Crystal, Case, Method, Remark, "E(+4/+2) − EV, with EV of amorphous ZrO₂ [eV]"
V_O with 2 added H near the a-ZrO₂/a-SiO₂ interface, 0.3 Å into the amorphous ZrO2 from interface 1, r2SCAN meta-GGA, one site in one model; the passivant doesn't stay bonded at the defect; a nearby site is lower; a lower state of another sort isn't counted; an unsure charge correction; the same calculation in HSE06 missed its lab check, 1.98